When AgAu2N (P4/mmm) ((001) in-plane biaxial strain of -1%) is calculated with PET-OMat-S (machine-learned potential), the energy relative to the unstrained cell is 2.916 meV/atom and the mean in-plane stress, positive in tension is -2.362 GPa.

When ordered Hf0.25Zr0.75O2 (Amm2) (+1% uniaxial strain parallel to [100]) is calculated with PET-OMAD-S (machine-learned potential), the energy relative to the unstrained cell is 0.810 meV/atom and the uniaxial stress, positive in tension is 2.380 GPa.

We ran PET-OMAD-S (machine-learned potential) on LaPt5 (P6/mmm) (-0.8% uniaxial strain parallel to [1-100]) and found that its energy relative to the unstrained cell is 0.579 meV/atom and its uniaxial stress, positive in tension is -1.337 GPa.

We ran PET-OMat-S (machine-learned potential) on spinel mercury chromium sulfide (-3% uniaxial strain parallel to [001]) and found that its energy relative to the unstrained cell is 3.241 meV/atom and its uniaxial stress, positive in tension is -1.750 GPa.

When IrNi3Si8 (R-3m) (+2.4% biaxial strain in the (0001) plane) is calculated with GFN1-xTB (tight binding), the energy relative to the unstrained cell is 7.156 meV/atom and the mean in-plane stress, positive in tension is 2.825 GPa.

We ran GGA-PBEsol on CdGa4O8Zn (F-43m) (+3% uniaxial strain parallel to [001]) and found that its energy relative to the unstrained cell is 3.044 meV/atom and its uniaxial stress, positive in tension is 3.381 GPa.

We ran PET-OMAD-S (machine-learned potential) on Mg4HfSiO8 (C2/m) (+2% uniaxial strain along [010]) and found that its energy relative to the unstrained cell is 1.914 meV/atom and its uniaxial stress, positive in tension is 2.691 GPa.

When SiGe (Pmm2) (-1.5% biaxial strain in the (001) plane) is calculated with GFN1-xTB (tight binding), the energy relative to the unstrained cell is 3.872 meV/atom and the mean in-plane stress, positive in tension is -1.768 GPa.

We ran MACE-MPA-0 (machine-learned potential) on AlCoCuW (P4mm) (+2% uniaxial strain parallel to [100]) and found that its energy relative to the unstrained cell is 2.330 meV/atom and its uniaxial stress, positive in tension is 2.690 GPa.

We ran rigid-ion Morse (force field) on ordered Sn0.5Si0.5O2 (Cmmm) ((001) in-plane biaxial strain of -1%) and found that its energy relative to the unstrained cell is 3.154 meV/atom and its mean in-plane stress, positive in tension is -5.064 GPa.

We ran GGA-PBE on InGaPAs (Cm) (-2.25% biaxial strain in the (001) plane) and found that its energy relative to the unstrained cell is 9.174 meV/atom and its mean in-plane stress, positive in tension is -2.626 GPa.

When N2ScY (P4/mmm) (uniaxially strained by -4.5% along [100], zero transverse strain) is calculated with GGA-PBE, the energy relative to the unstrained cell is 32.01 meV/atom and the uniaxial stress, positive in tension is -17.92 GPa.

We ran GGA-PBEsol on ordered Sn0.5Si0.5C (R3m) ((0001) in-plane biaxial strain of +1.6%) and found that its energy relative to the unstrained cell is 8.063 meV/atom and its mean in-plane stress, positive in tension is 6.109 GPa.

We ran MACE-MPA-0 (machine-learned potential) on CoCrO4 (Cmcm) (+1.6% biaxial strain in the (010) plane) and found that its energy relative to the unstrained cell is 2.733 meV/atom and its mean in-plane stress, positive in tension is 2.050 GPa.

We ran r²SCAN on Cd2Hg2SeTe3 (R3m) ((0001) in-plane biaxial strain of +1.5%) and found that its energy relative to the unstrained cell is 3.348 meV/atom and its mean in-plane stress, positive in tension is 1.039 GPa.

When Ti5SiN8 (F-43m) (+2% biaxial strain in the (001) plane) is calculated with PET-MAD-S 1.6 (machine-learned potential), the energy relative to the unstrained cell is 9.657 meV/atom and the mean in-plane stress, positive in tension is 7.281 GPa.

When rock salt indium(III) arsenide (Fm-3m) (-1.6% uniaxial strain parallel to [110]) is calculated with PET-MAD-S 1.6 (machine-learned potential), the energy relative to the unstrained cell is 1.148 meV/atom and the uniaxial stress, positive in tension is -1.054 GPa.

When an atomically thin sheet of InS (indium monosulfide) (+0.8% equibiaxial in-plane strain) is calculated with revTPSS, the energy relative to the unstrained cell is 0.223 meV/atom and the mean in-plane stress, positive in tension is 0.586 N/m.

We ran PET-OMat-S (machine-learned potential) on ordered Sn0.375Si0.625 (Cm) (uniaxially strained by -3.6% along [100], zero transverse strain) and found that its energy relative to the unstrained cell is 12.76 meV/atom and its uniaxial stress, positive in tension is -4.498 GPa.

We ran GGA-PBEsol on R-Nb2O5 (C2/m) (+0.5% uniaxial strain along [010]) and found that its energy relative to the unstrained cell is 0.243 meV/atom and its uniaxial stress, positive in tension is 1.164 GPa.

When CrSi2 (chromium disilicide) (P6422) ((0001) in-plane biaxial strain of -2.25%) is calculated with r²SCAN, the energy relative to the unstrained cell is 18.63 meV/atom and the mean in-plane stress, positive in tension is -12.02 GPa.

We ran PET-MAD-S 1.6 (machine-learned potential) on AlHf2N3Ti2 (P63/mmc) (biaxially strained by +2% in the (0001) plane, cell otherwise fixed) and found that its energy relative to the unstrained cell is 12.33 meV/atom and its mean in-plane stress, positive in tension is 7.541 GPa.

We ran r2SCAN+rVV10 on C3GeSn4 (R3m) ((0001) in-plane biaxial strain of +2.4%) (remark: doubtful) and found that its energy relative to the unstrained cell is 13.40 meV/atom.

When AlCu2O4Sc (C2/m) (shear strain of +6.75% between the [010] and [100] directions) is calculated with PET-OMat-S (machine-learned potential), the energy relative to the unstrained cell is 4.762 meV/atom and the shear stress is 1.929 GPa.